formula; space group; system; method; remark; result; experiment
VCo₄Al₃; P4/mmm, #123; -; hybrid DFT (HSE06); -; calculated VBM–CBM gap 0.00 eV; -
TiNbN₂; P4/mmm, #123; +0.8% biaxial strain parallel to (001); DFT (r2SCAN); -; perpendicular strain ε⊥ along the (001) normal -0.356 %; -
USb; Pm3̄m, #221; -; DFT (r2SCAN); -; ΔHf -0.58 eV atom⁻¹; USb (Fm-3m): formation enthalpy = -138.5 kJ/mol (298.15 K, direct reaction calorimetry)
baddeleyite-type TiO2; P21/c; -; hybrid DFT (HSE06); -; calculated VBM–CBM gap 3.71 eV; TiO2 (phase not stated): band gap = 3.0 eV (bulk)
Zr2Co2Li; Immm; -3% uniaxial strain along [010]; optB86b-vdW; -; "optical reflectance for 589 nm light 55.46 %; refractive index at a wavelength of 589 nm 3.537; 589 nm extinction coefficient 3.344; refractive index at a wavelength of 193 nm 0.696; 193 nm extinction coefficient 2.199"; -
B2 CoSi; -; without spin polarization; DFT (r2SCAN); -; D(E) averaged from about 0.4 eV below to about 0.4 eV above EF 0.878 states/eV per atom; -
Sb₂InSn; P4/mmm, #123; -2% biaxial strain parallel to (001); DFT-LDA; doubtful: the k-mesh, or the interpolation on it, may be too coarse; "D(E) averaged from about 0.2 eV below to about 0.2 eV above EF 0.515 states/eV per atom; avg. Fermi velocity vF 8.795 10⁵ m/s"; -
CaPb₂Te₃; Immm, #71; -; mBJ; -; hole effective mass (harmonic mean over directions) 0.209 mₑ; -
Zr3Ti3Ir2; R32; -; DFT (r2SCAN); -; atomic volume 17.8 Å³ per atom; -
Sc₄In₄Te₇Se; R3m, #160; -; DFT-LDA; doubtful: it includes the strain energy of another functional's geometry; ΔHf -0.86 eV atom⁻¹; -
Co₇GeSi₆; P4/mmm, #123; -; BEEF-vdW; -; "D(E) averaged from about 0.4 eV below to about 0.4 eV above EF 0.597 states/eV per atom; spin polarisation of the electronic states near the Fermi level -30.20 %; maximum spin magnetic moment on a single atom 0.591 Bohr magnetons"; -
Hg₃Zn₂S₅; R3m, #160; -1% biaxial strain parallel to (112̄0); optPBE-vdW; -; atomic volume 24.2 Å³ per atom; -
Mg2Pd2Ga; Immm; -; hybrid DFT (HSE06); -; D(E) averaged from about 0.2 eV below to about 0.2 eV above EF 0.294 states/eV per atom; -
Ta₄Au; Fmmm, #69; -; EAM (force field); doubtful: it relaxed to a cell whose proportions differ from the given one's by over 8%; bulk elastic modulus 168 GPa; -
SnPbAs₂; R3m, #160; in the unit cell of SnSbAs₂; hybrid DFT (HSE06); -; calculated VBM–CBM gap 0.00 eV; -
Al₄P₃As; R3m, #160; -; r2SCAN+D3(BJ); -; electron effective mass m* 0.32 mₑ; -